DFT results

(C₄H₁₀N₂)(C₆H₆O₂) (P1̄, #2) | r2SCAN+rVV10 | energy offset between the first and second valence bands 0.60 eV
La₅In₂ (Ibam, #72) | r²SCAN | calculated Eg 0.00 eV